Calculated properties

zinc-blende BN, Co atom occupying a B lattice site, charge state 0, 2 unpaired spins, defect concentration 1e20 cm⁻³
functional: PBEsol (partly with r²SCAN force constants) + T-matrix and Boltzmann transport
remark: the same calculation in r2SCAN missed its lab check; leaves out scattering by the defect's spin or reorientation; rough, as its electronic state depends on the k-points; the force constants are rough; sensitive to a small gap between the defect's levels
lattice thermal conductivity at 300 K (free paths limited by boundaries to 20 nm): 55.7 W/(m K)
lattice thermal conductivity at 300 K (free paths limited by boundaries to 100 nm): 127 W/(m K)
lattice thermal conductivity at 300 K (free paths limited by boundaries to 1000 nm): 203 W/(m K)

polar Pca2₁ phase of ZrO2 with 6.25 cat.% Sn, one Zr30Sn2O64 quasi-random supercell as a single-domain (111) film, equibiaxial strain of 0%, Voigt axes set with 1 on the long axis and 3 on the polarization vector counted from the fluorite structure
functional: DFT (r2SCAN)
remark: not checked against measurements
elastic constant C11: 292 GPa
elastic constant C22: 373 GPa
elastic constant C33: 365 GPa
elastic constant C23: 114 GPa
elastic constant C13: 71 GPa
elastic constant C12: 108 GPa

am-Ga2O3, Ga atom (bonded to 4 O; 3.58 Å from the defect) at interstitial H (charge +1; as a hydroxyl; nearest metals Ga at 2.4 Å, Ga at 2.5 Å, Ga at 2.7 Å, Ga at 3.0 Å and Ga at 3.5 Å)
functional: HSE06 on r²SCAN geometries
remark: such values missed their lab check; a learned potential made the glass; includes a lasting rearrangement of the glass
quadrupole coupling C_Q of ⁷¹Ga: 15.8 MHz

bare monoclinic HfO2(001), surface O atom (bonded to 2 Hf, and to Cl of the adsorbate; 0.1 Å above the adsorbate-free surface's top heavy atom) beside intact adsorbed Cl2, coverage 0.95 per nm²
functional: r²SCAN on r²SCAN+rVV10 geometries
remark: the surface is metastable, as it has a lower form; partly dissociated, with a bond stretched by over 18%; at best metastable, as a reacted form is lower; a bond of the surface opens
Bader charge of O (ground state): -1.01 e
Bader charge of O (with the core hole, counting its charge): -0.67 e

the reaction AlFI* → AlF* + I* on Al-terminated NiAl(100)
functional: RPBE//rev-vdW-DF2
remark: this method puts whole depositions too far uphill
reaction energy (each species adsorbed separately): -0.71 eV

aqueous cleavage of the B-O bond of BF2-OSi(OH)3 (a cluster model of borosilicate glass) by F⁻ with NH4⁺, associative route in 1 M pre-associated etchant with 3 extra explicit solvent waters
functional: r²SCAN-D4/SMD//B3LYP-D4
remark: this method missed its lab check; no saddle was found, so a constrained structure stands in for it; in ωB97M-V/SMD it lies below a neighboring minimum, so is no barrier from that side
Gibbs energy of the first transition state relative to the separated reactants (B-O forms and 2 H transfers, 25 °C): 3.0 kJ/mol

amorphous 2:3:1 indium-gallium-zinc oxide, In atom (neighbours O at 2.10, 2.13, 2.13 and 2.16 Å; H at 1.89 Å; nearest metal In at 3.25 Å; 1.89 Å from the defect) at an O vacancy holding one H (charge -1; as H on metal; the missing O was bonded to 3 In; nearest metals In at 1.8 Å, In at 2.3 Å, In at 2.5 Å, Zn at 2.9 Å and Ga at 3.0 Å)
functional: DFT (r2SCAN)
remark: such values missed their lab check, which had only other elements; a learned potential made the glass; metals trap two of the electrons, and in HSE06 such forms are almost never as stable as charge +1
quadrupole coupling C_Q of ¹¹⁵In: 192 MHz
field-gradient asymmetry η: 0.47

Pb(SO4)(OH)(H2O)⁻ (aq), distorted trigonal pyramidal, singlet, ligand bound by 1 sulfuryl O; ligand, in any protonation state: sulfate
functional: ωB97M-V/SMD//B3LYP-D4 with no outer waters
intrinsic atomic orbital charge on Pb: 1.28 e
intrinsic atomic orbital charge on the SO4 ligand: -1.64 e
intrinsic atomic orbital charge on the hydroxide ligand: -0.68 e
intrinsic atomic orbital charge on the water ligand: 0.04 e
intrinsic atomic orbital charge on the most positive H: 0.416 e